ordered AgGa0.5Al0.5O2 (space group I-4, tetragonal) by DFT (r2SCAN) => a 5.043 Å, unit-cell edge length c 8.233 Å, ρ 5.972 g/cm^3, nearest-neighbor distance averaged over all atoms 1.929 Å